formula; case; functional; remark; forward reaction barrier from the adsorbed state [eV]; transition state energy with respect to the isolated reactants [eV]; reverse barrier from the adsorbed products [eV]; energetic span δE, max(E_j − E_i) with state j after state i, desorption included [eV]
α-cristobalite SiO2(101) with 4.9 Q3 silanols (single Si-OH) per nm²; reaction O-H* + FeCp2 → O-Fe(C5H5)* + CpH (first ligand exchange), periodic surface cell, 1.63 nm²; ωB97M-V//r2SCAN+rVV10; "r2SCAN+rVV10 missed its lab check on barriers; a higher saddle may lie on the way; a spin crossing wasn't calculated; a structure isn't fully relaxed; its electronic state is in doubt; the path was followed in a higher electronic state"; 2.11; 1.34; 0.90; 2.11